In3PSbAs (Pmm2)
functional: DFT (r2SCAN)
excess enthalpy over a mechanical mixture of Pmm2 In3PAs2 and Pmm2 In3PSb2: 3.856 meV/atom